We ran DFT (r2SCAN) on Co solute at the Σ7(321)[1̄11] STGB of fcc Rh (one solute atom per 0.81 nm²) (remark: this method missed its lab check) and found that its segregation energy at the most stable site, relative to a substitutional site in bulk Rh (negative = favorable segregation) is -0.22 eV.